Calculated properties

ordered SrAgP0.5Sb0.5 in P-6m2, no. 187 (P = 0.5 GPa) was studied in r2SCAN, where its volume equals 25.8 Å³/atom.
Within PBEsol, PtCu3 in Pmm2, no. 25 is found to have a volume of 12.5 Å³/atom.
Within PBEsol, MoCrPt6 in P4/mmm, no. 123 ((100) plane strained biaxially by +3%) is found to have a volume of 15.1 Å³/atom.
RhNi3 in Pmmn, no. 59 was studied in MACE-MPA-0 (machine-learned potential), where its volume equals 11.9 Å³/atom.
Ir3Co in I4/mmm, no. 139 (uniaxial [001] strain of +2%) was studied in MACE-MPA-0 (machine-learned potential), where its volume equals 13.8 Å³/atom.
Ti2VMoTe8 in Pmm2, no. 25 was studied in rev-vdW-DF2, where its volume equals 26.1 Å³/atom.
Within PBEsol, MoGa in Pm-3m is found to have a volume of 14.7 Å³/atom.
Within r2SCAN, Ru2Ir9Co in P4/mmm, no. 123 (P = 1.5 GPa) is found to have a volume of 13.9 Å³/atom.